Compound	Space group	Case	Functional	Remark	Result
CuInSeS	Cc, monoclinic	(11-1) slab, Cu-terminated, with Se beneath, from the bulk band edges	HSE06	-	ionization potential 5.78 eV
ilmenite-type lithium metaniobate	-	oxygen vacancy	r2SCAN with HSE06 band edges	further charges may be stable	unpaired electron number in the q = +2 state 0.00; unpaired electron number in the q = +1 state 1; unpaired electron number in the q = 0 state 0.00; unpaired electron number in the q = -1 state 1; unpaired electron number in the q = -2 state 0.00
α-quartz silicon(IV) oxide	-	Ag<sub>i</sub> migration, 1+ charge state	RPA+ on r2SCAN's orbitals	this method missed its lab check	energy barrier to migration along [0 0 1] 0.07 eV
SrCu<sub>2</sub>O<sub>2</sub>	I4<sub>1</sub>/amd, tetragonal	oxygen vacancy	r2SCAN with HSE06 band edges	further charges may be stable	unpaired electron number in the q = +2 state 0.00; unpaired electron number in the q = +1 state 1; unpaired electron number in the q = 0 state 0.00; unpaired electron number in the q = -2 state 0.00
melilite-type Ba<sub>2</sub>ZnGe<sub>2</sub>O<sub>7</sub>	-	lithium on the zinc site	r2SCAN with HSE06 band edges	-	full width at half maximum of the emission band at room temperature for electron capture at charge 0 0.73 eV
RbH2I3O9	P1	(001) surface, ending in I (out of HI) over O (out of IO2) and O, from the bulk band edges	HSE06	-	EA 1.55 eV
wurtzite zinc monoxide	-	Mn<sub>i</sub> migration, 2+ charge state, unpaired electrons: 5	RPA+ on r2SCAN's orbitals	this method missed its lab check	E<sub>m</sub> (3D) 0.74 eV
C<sub>8</sub>H<sub>6</sub>Cl<sub>2</sub>O<sub>4</sub>	Pnma, orthorhombic	nitrogen on the oxygen site, 8d: 0.1, 0.1, 0.12	r2SCAN+rVV10 with HSE06 band edges	-	trap level E<sub>t</sub> − E<sub>v</sub> (0/−) 1.83 eV; trap depth E<sub>c</sub> − E<sub>t</sub> (0/−) 0.08 eV
antifluorite disodium telluride	-	(331) slab, Na-terminated, with Te beneath, from the bulk band edges	r2SCAN+rVV10	-	EA 2.16 eV
Ba4Ir3O10	P21/c	neutral Ir vacancy, site 2a at 0 0 0, Ir-rich	r2SCAN	-	ΔE<sub>f</sub> 0.62 eV
Ba<sub>2</sub>Ge	Pnma, orthorhombic	hydrogen interstitial, defect formation energy minimized over growth conditions	r2SCAN with HSE06 band edges	further charges may be stable	defect formation energy at mid-gap 0.53 eV
ZnAu<sub>2</sub>F<sub>8</sub>	P2<sub>1</sub>/c, monoclinic	hydrogen interstitial	r2SCAN with HSE06 band edges	-	trap level E<sub>t</sub> − E<sub>v</sub> (+/0) 2.04 eV; trap depth E<sub>c</sub> − E<sub>t</sub> (+/0) 1.87 eV; trap level E<sub>t</sub> − E<sub>v</sub> (0/−) 3.67 eV; trap depth E<sub>c</sub> − E<sub>t</sub> (0/−) 0.25 eV
NbRhGe	F-43m	As on Ge's site	r2SCAN with HSE06 band edges	further charges may be stable	trap level E<sub>t</sub> − E<sub>v</sub> (+/0) 1.34 eV; trap depth E<sub>c</sub> − E<sub>t</sub> (+/0) 0.00 eV
HfAg	P4/nmm, tetragonal	(001) slab, Ag-terminated, with Hf beneath	r2SCAN	-	outward relaxation of surface Ag atoms relative to the slab center 0.07 Å
Ta3Al2C	P4132	dilute Hf solute	r2SCAN	it replaces Ta	enthalpy of dissolution per solute atom at saturation 0.31 eV; misfit volume ΔV 3.4 Å³ per solute atom
ScAlCO	P63mc	B on C's site	r2SCAN with HSE06 band edges	-	trap level E<sub>t</sub> − E<sub>v</sub> (0/−) 0.83 eV; trap depth E<sub>c</sub> − E<sub>t</sub> (0/−) 1.34 eV